Simulation summary

Compound & Space group & Method & Calculated direct band gap [eV] & lab value \\
\hline
zinc-blende ZnSe & F-43m & HSEsol & 2.362 & band gap 2.58 eV (298 K, direct) \\